Calculated properties

Q: What does WC give for Be3ZnTe4 in P-43m (remark: without LO-TO splitting)?
A: The highest Γ-point phonon frequency is 501 cm^-1.

Task: estimate the r2SCAN result for AuHg₂InTe₄ in I4̄2m, #121 (lattice fixed to that of AgHg₂InTe₄).
Answer: mean nearest-neighbor separation 2.788 angstrom and average of the 4 shortest interatomic distances from the Au site 2.749 angstrom